rev-vdW-DF2 gives NO* on Mo(110) at an EtCp precoverage of 2.3 nm⁻² (in-plane cell area 1.75 nm²) a closest N(ads)–Mo(surf) contact of 2.02 Å, a closest O(ads)–Mo(surf) contact of 2.08 Å and an internal N-O bond length of the adsorbate of 1.39 Å.